dissociation of adsorbed CH3C(CH2)NCCH into adsorbed CH3C(CH)NCCH and H on the Co/Si-terminated CoSi(100) surface
functional: optB88-vdW//rev-vdW-DF2
remark: not checked against measurements
energy of reaction with all species adsorbed separately: 0.19 eV

bare Mo(110), reaction GaCl3 → GaCl2* + Cl* at a full inhibitor layer of aniline (bound by aniline → C6H6N* + ½ H2; 2.6 per nm²), 1.54 nm² cell
functional: optB88-vdW//r2SCAN+rVV10
remark: not checked against measurements; the inhibitors move aside, over an unknown barrier
ΔE, separated reactants → adsorbed products: -1.26 eV

amorphous Si3N4 with 4.3 NH2 and 4.3 NH per nm², reaction Ru(chd)(CO)3 → Ru(chd)(CO)2* + CO (Ru(chd)(CO)3 = tricarbonyl(1,3-cyclohexadiene)ruthenium), 1.16 nm² cell
functional: rev-vdW-DF2//r2SCAN+rVV10
remark: not checked against measurements; its edge-sharing tetrahedra may be unusually reactive; one patch of a glass that a learned potential made; the slab has a lower form
ΔE, separated reactants → adsorbed products: 0.31 eV
reaction energy between isolated reactants and isolated products: 0.50 eV
desorption energy E_des of the gas-phase product: 0.19 eV

the reaction CH3CHCH* → CH3CCH* + H* on Al/Ir-terminated IrAl(110)
functional: r2SCAN+rVV10//rev-vdW-DF2
remark: not checked against measurements
energy of reaction with all species adsorbed separately: -0.72 eV